DFT results

Formula, Symmetry, Method, Reflectance (450 nm) [%], Reflectance (550 nm) [%], Reflectance (633 nm) [%], Reflectance (650 nm) [%]
Sn3GaSr2, "Pmm2, No. 25", r²SCAN, 45, 52, 45, 44
AuNb, "Cmme, No. 67", r²SCAN, 59, 56, 60, 61
ZnAg5Mg2, "Pbam, No. 55", r²SCAN, 72, 69, 77, 80
Ru2TcHf3, "P4/mmm, No. 123", r²SCAN, 49, 49, 52, 52
Ga3Ge, "P63/mmc, No. 194", r²SCAN, 93, 94, 93, 93
Sn5InSr2, "Immm, No. 71", r²SCAN, 73, 79, 81, 81
Y3O2N, "Pnma, No. 62", r²SCAN, 64, 85, 90, 91
BaIn2Ga2, I4/mmm, r²SCAN, 59, 57, 58, 58